optB88-vdW//rev-vdW-DF2 predicts that the reaction CH3OH* → CH3O* + H* on Al-terminated D023-ZrAl3(110) (remark: the same calculation in rev-vdW-DF2 missed its lab check) has an E$_{TS}$ − E$_{IS}$, with the adsorbed reactant as initial state of 0.41 eV and a transition-state energy referenced to the vapour-phase reactant of -0.40 eV.

B2GP-PLYP-D3(BJ)//ωB97X-D3(BJ) gives gaseous MnCp(C2Me2)(CO) (name: (2-butyne)(carbonyl)(cyclopentadienyl)manganese) (remark: not checked against measurements; a ground state's spin is unsure; spin-contaminated) a vertical ionization potential of 6.21 eV, an IE_ad of 5.90 eV and an adiabatic EA of 0.23 eV.

rev-vdW-DF2 predicts that an ordered monolayer of the phosphonic acid C12H27O3P (R-PO(OH)2 → RPO3H* + H*, R = dodecyl, H* on a surface anion) on adsorbate-free β-phase Ga$_2$O$_3$(010) (surface density 1.46 molecules per nm², 1 in each cell) (remark: not checked against measurements; the uncoated surface has a lower, rebuilt form; protons moved, so the layer isn't quite the equation's product) has a monolayer formation energy per molecule from the uncoated substrate and the vapor (negative values favorable) of -4.98 eV and a ΔE$_{rxn}$ per unit area (vs uncoated surface + gas, negative if exothermic) of -7.2 eV/nm².

HSE06 gives a C$_\text{i}$ center in cubic diamond (C) (total spin moment of 0 μB in the 0 charge state and 1 μB in the -1 charge state) (remark: the spin is unsure; may be a broken-symmetry spin state) a configuration-coordinate difference ΔQ between the q = 0 and q = -1 equilibrium geometries of 0.45 amu^½ Å and a maximum atomic displacement between charge states 0 and -1 of 0.04 Å.

HISS + one-dimensional multiphonon theory with HSE06 coupling gives the Al$_\text{Si}$-v$_\text{O}$ complex in low quartz (SiO$_2$) (total spin moment of 1 μB in the 0 charge state and 0 μB in the -1 charge state) (remark: one charge is never the lowest (negative U); from an extrapolated curve; other routes probably dominate; depends on where the coupling is taken; such values missed their lab check badly, and real capture can be far faster) a hole capture cross section by direct multiphonon emission at 300 K for the defect in charge state -1 of 4.5e-21 cm².

rev-vdW-DF2 predicts that the elementary step CH$_3$CH$_2$CH$_2$CH* + * → CH$_3$CH$_2$CH$_2$C* + H* on Rh(100) (remark: not checked against measurements) has a ΔE$_r$ (each adsorbed species calculated separately) of -0.81 eV.

r²SCAN ΔSCF on r²SCAN+rVV10 geometries predicts that a C atom (in C11H10Co2O5; bonded to 2 C and 2 Co) of the adsorbed product of the step CCTBA → CO* + C11H10Co2O5* (CCTBA dissociates at its Co-C bond) on bare Co(0001) (coverage 1.19 per nm²) (remark: its lab check passed, but had no case like this; the product may have lower forms) has a BE(C 1s) relative to the Fermi edge with single-line experimental calibration of 283.64 eV.

ωB97M-V//ωB97X-D3(BJ) gives the gas-phase ion-pair formation e⁻ + BMe3(PMe3) → BMe2(PMe3)⁺ + CH3⁻ + e⁻ (remark: not checked against measurements) a 0 K thermochemical limit for the reaction of 8.33 eV.

LAK ΔSCF on r²SCAN geometries predicts that a metal with a share of the trapped electrons at an O vacancy holding one H (charge -1; with two electrons trapped on metals) in a-GaZnO (Ga:Zn = 2:1) (remark: not checked against measurements; a learned potential made the glass; without the cell's charged background, about 0.2 eV higher per unit of positive charge; some sites may ionize in a larger cell; some sites include a lasting rearrangement of the glass) has a Ga 2p BE shift vs. the defect-free film's Ga mean (average of 40 Ga sites) of -0.59 eV, a lowest Ga 2p binding energy shift among 40 Ga sites with respect to the Ga average in the defect-free film of -1.08 eV, an E$_b$(Ga 2p, highest of 40 Ga sites) − E$_b$(Ga 2p, defect-free film mean) of -0.18 eV, a ΔBE(Ga 2p) vs. the defect-free film's Ga mean, avg. of the 3 sites bonded to 2 O + 1 H of -0.37 eV, a mean Ga 2p binding energy of the 32 sites bound to 3 O minus that of all Ga atoms in the defect-free film of -0.62 eV and a ΔBE(Ga 2p) vs. the defect-free film's Ga mean, avg. of the 3 sites bonded to 3 O + 1 H of -0.42 eV.

HSE06 predicts that the C$_\text{O}$-Ta$_\text{Hf}$ complex in ferroelectric orthorhombic HfO$_2$ (charge 0, spin 1/2, on the O site with 3 Hf at a mean 2.10 Å, about C1 symmetry, nucleus: O with 2 Hf at 2.05 to 2.16 Å and 1 Ta at 2.11 Å, 2.69 Å from the atom with the most spin) (remark: this charge is never the stable one; the electron may be partly the host's own) has a smallest-magnitude principal value of the ¹⁷O hyperfine tensor of -3.03 MHz, a ¹⁷O principal hyperfine coupling constant (middle by magnitude) of -3.28 MHz, a ¹⁷O principal hyperfine coupling constant (largest in magnitude) of -22.3 MHz and an A$_{iso}$^core(¹⁷O) of 4.99 MHz.

HISS predicts that an N vacancy with added S near the interface of Al2O3 on GaN(0001) (1.5 Å into the GaN from interface 1, the Ga face, (0001), of GaN against Al2O3) (remark: one site in one model; not checked against measurements) has a binding energy relative to an isolated S atom with the Fermi level at the conduction band minimum of GaN (positive = bound) of 4.09 eV.

r²SCAN gives Na migration by the vacancy mechanism in Ta2AlC (space group P63/mmc) (on Al's site, paired with a vacancy of Al) (remark: this method missed its lab check; diffusion in real samples may be far faster) a Q with thermal equilibrium vacancies (relative to bulk Al) of 3.95 eV.

r²SCAN + a Boltzmann size-effect model gives orthorhombic CaAg$_2$ (space group #74) ((010) single crystal, in-plane transport perpendicular to [100], fully diffuse surface scattering (p = 0)) (remark: not checked against measurements; its bulk resistivity comes from a calculation that missed its lab check) a 295 K resistivity of a 5 nm-thick film of 20.6 μΩ cm, a 295 K resistivity of a 10 nm-thick film of 14.6 μΩ cm and a 295 K resistivity of a 20 nm-thick film of 11.3 μΩ cm.

r²SCAN+rVV10 gives the W(110) surface carrying 1.2 adsorbed bromine atoms per nm², with no termination before adsorption (0.85 nm² supercell) (remark: from a provisional projection) a Br-W ICOHP (avg.), added Br attached to 3 W of -2.07 eV and a mean ICOBI per Br–W bond, added Br with 3 W neighbors of 0.32.

ωB97M-V//ωB97X-D3(BJ) gives gaseous BMe2(CH2Ph) (name: (benzyl)dimethylborane) a C 2p AO contribution to the ionized MO (vertical ionization) of 93 % and an RMS radius of the vertically ionized orbital of 2.1 Å.

r²SCAN molecular dynamics predicts that the recoil ejection of H from the surface of H-passivated Si(111) (one H per top Si) with 5.2 per nm² of supplementary H (single recoil event of 4.29 eV, outermost H knocked outward at 0° to the surface normal, 1 H-Si bond to the substrate, 1.15 nm² supercell at 0 K) has a net upward shift of the hydrogen atom 1.92 fs into the trajectory of 0.54 Å, a net upward shift of the hydrogen atom 4.08 fs into the trajectory of 1.06 Å, a net upward shift of the hydrogen atom 6.82 fs into the trajectory of 1.56 Å, a net upward shift of the hydrogen atom 11.21 fs into the trajectory of 2.05 Å and a net upward shift of the hydrogen atom 20.06 fs into the trajectory of 2.52 Å.

HSE06 gives As substituting for Ga near the interface of Al$_2$O$_3$ with the cation-terminated In$_{0.5}$Ga$_{0.5}$As(001) surface (d = 6.5 Å from interface 1 on the In$_{0.5}$Ga$_{0.5}$As side, upper In$_{0.5}$Ga$_{0.5}$As (001) face with cation termination contacting Al$_2$O$_3$, 4×As coordination) (remark: one site in one model) a net spin polarization N↑ − N↓ in charge state 0 of 0.00 μB, a shortest bond distance from the As atom, to a neighboring As, charge state 0 of 2.517 Å and a Q(As) from IAO analysis, charge state 0 of 0.21 e.

r²SCAN-D4//ωB97X-D3(BJ) predicts that the gas-phase reaction HfCpCl3 + cyclo[OSiH2OSiH2OSiH2] → Hf(OSiH2OSiH2OSiH2(cyclo[CHCHCHCHCH]))Cl3 (second reactant: a molecular model of a siloxane ring of three Si; surface modeled: silica) (remark: not checked against measurements; another of the model's groups binds in the highest saddle, which may lie too low) has an enthalpy of activation at 298 K (singlet pathway, from separated reactants) of 136.9 kJ mol⁻¹.

CCSD(T)//ωB97X-D3(BJ) predicts that the gas-phase dissociation TeCl(NHtBu) → Te(NHtBu) + Cl (remark: not checked against measurements) has a D_0 of 2.75 eV.

r²SCAN gives a Zn atom (bonded to 4 O; 3.06 Å from the defect) at interstitial H (charge +1; as a hydroxyl; nearest metals Zn at 2.6 Å, Zn at 2.6 Å, Zn at 2.7 Å, Zn at 3.1 Å and Ga at 3.4 Å) in a-GaZnO (Ga:Zn = 1:5) (remark: not checked against measurements; a learned potential made the glass; includes a lasting rearrangement of the glass; without the cell's charged background, about 0.2 eV higher per unit of positive charge; with the core hole its sign may differ) an initial-state ΔBE(Zn 1s) vs. the Zn mean in the defect-free film of -0.38 eV and an initial-state Zn 1s core-level binding energy shift relative to the same atom in the defect-free structure of 0.07 eV.

r²SCAN on HSE06 geometries predicts that Sc on Ga's site next to a vacancy of N in wurtzite GaN (space group P63mc) (charge -1, spin 1, about Cs symmetry, nucleus: N with 4 Ga at 1.92 to 2.00 Å, 3.64 Å from the atom with the most spin, mean of 4 alike) (remark: the ground state is unsure) has a C$_Q$(¹⁴N) of -0.19 MHz and an atomic spin population (Voronoi partitioning) of 0.075 electrons.

HSE06 predicts that interstitial H in amorphous In-Si oxide (In:Si = 5:1) (remark: a learned potential made the glass; not checked against measurements; the RPA puts such levels lower in energy) has a standard deviation over sites of the (+1/-1) transition level (only hydride configurations counted for charge -1) of 0.14 eV.

r²SCAN+rVV10 predicts that the etch step (*N)2Si(OH)2 + H2O(g) → (*N)Si(OH)3 + *NH (H2O breaking the Si-N back bond; once the site has reacted with 1 H2O) on (10$\bar{1}$0) face of beta-Si$_3$N$_4$ carrying 4.5 NH$_2$ and 4.5 NH groups per square nanometer (cell area 1.32 nm²) has a Si-O distance at the transition state (a bond that the reaction forms) of 1.97 Å, a N-H distance at the transition state (a bond that the reaction forms) of 1.20 Å, a scissile O–H bond length in the transition structure of 1.33 Å, a scissile Si–N bond length in the transition structure of 1.96 Å and a lower-bound value of the transition structure's imaginary frequency of 821 cm⁻¹.

r²SCAN-D4//ωB97X-D3(BJ) gives the gas-phase protolysis SiH(CH3)(OCH3)2 + CH3OH → SiH(OCH3)3 + CH4 (remark: the same calculation in ωB97M-V missed its lab check on activation energies) an enthalpy of activation at 298 K (singlet pathway, from separated reactants) of 134.5 kJ mol⁻¹.

r²SCAN with a full core hole predicts that an O atom (neighbours In at 2.06 Å (which has 5 O), In at 2.09 Å (6 O), In at 2.09 Å (6 O); 2.95 Å from the defect) at an O vacancy (charge 0; the missing O was bonded to 4 In; nearest metals In at 1.7 Å, In at 2.0 Å, In at 2.5 Å, In at 2.9 Å and Zn at 3.7 Å) in amorphous phase of In-Ga-Zn-O with 10:1:1 cation stoichiometry (broadened by 1 eV, energy scale aligned to the experimental peak of ZnO) (remark: not checked against measurements; a learned potential made the glass) has an O K-edge absorption cross section at the 1st of 3 peaks of 0.88 Mb, a cross section at the 2nd of 3 maxima in the O K-edge NEXAFS of 0.84 Mb and an O K-edge XANES peak cross-section (peak 3 of 3) of 0.46 Mb.

r²SCAN+rVV10 predicts that Li/Al co-doped zinc-blende ZnO (4.17% Li and 4.17% Al, as fractions of cation sites) (stress-free, Zn$_{44}$Li$_2$Al$_2$O$_{48}$ SQS supercell, one configuration) (remark: not checked against measurements) has an energy above the wurtzite phase of 24.4 meV per formula unit.

rev-vdW-DF2 predicts that AlH3(N(CH3)3) adsorbed on Ru(0001) precovered with 2.5 acac per nm² (1.59 nm² cell, acac: acetylacetonate) has a net charge of the adsorbed species by Bader analysis of 0.77 e, a work-function difference between the surface with and without the adsorbate of -0.86 eV and a highest adsorbate normal-mode frequency (harmonic approximation) of 3055 cm⁻¹.

PBEsol on r²SCAN geometries gives an added Ni atom in a-Si:H (H content 10 at.%) (most stable site in each amorphous cell, cell-averaged) (remark: not checked against measurements; a learned potential made the glass; charge or spin leaves the guest in some cells) a (0/−1) defect level above the top of the valence band of 0.96 eV.

HSE06 predicts that interstitial hydrogen near the interface between Si$_4$O$_5$N$_2$ and Si(001) (depth of 0.0 Å in amorphous Si$_4$O$_5$N$_2$ from interface 1, 1 Si neighbor(s) in charge state +1, 1 Si neighbor(s) in charge state -1) (remark: one site in one model; includes a wider rearrangement of the stack; its rebonding leaves an atom further out short of a bond; this method missed its lab check) has a Fermi energy relative to the Si VBM at which charge states +1 and 0 are equally stable of 0.42 eV, a depth of the (+1/0) transition level below the Si conduction band edge of 0.70 eV, a trap energy E$_T$ − E$_V$ for the +1/0 transition, with respect to the a-Si$_4$O$_5$N$_2$ valence band of 2.91 eV and an E$_{CBM}$(a-Si$_4$O$_5$N$_2$) − ε(+1/0) of 3.09 eV.

rev-vdW-DF2 gives SiFI* → SiI* + F* on the Mo/Si-terminated (110) surface of tetragonal MoSi$_2$ (remark: not checked against measurements) a ΔE$_r$ (each adsorbed species calculated separately) of 0.23 eV.

HSE06 on r²SCAN geometries predicts that an In atom (bonded to 6 O; 3.66 Å from the defect) at interstitial H (charge -1; as H on metal; nearest metals Zn at 1.6 Å, Zn at 2.2 Å, Zn at 2.7 Å, In at 2.8 Å and Zn at 3.0 Å) in amorphous In-Zn oxide (In:Zn = 2:1) (remark: such values missed their lab check, which had only other elements; a learned potential made the glass; usually not the lowest form at this charge; includes a lasting rearrangement of the glass) has an indium-115 quadrupolar coupling C_Q of 169 MHz.

DD-PBE0 on HSE06 geometries gives the F$_\text{O}$-F$_\text{i}$ complex in monoclinic ZrO$_2$ (space group #14) (charge -1, spin 1/2, on the O site with 3 Zr at a mean 2.09 Å, about C1 symmetry, nucleus: O with 4 Zr at 2.13 to 2.30 Å, 2.3 Å from the atom with the most spin) a ¹⁷O A$_{iso}$ of -1.38 MHz, an axial component of the ¹⁷O hyperfine tensor, (A∥ − A$_{iso}$)/2 of -3.29 MHz, an eQV_zz/h at the ¹⁷O nucleus of -0.94 MHz and an atomic spin population (Voronoi partitioning) of 0.035 electrons.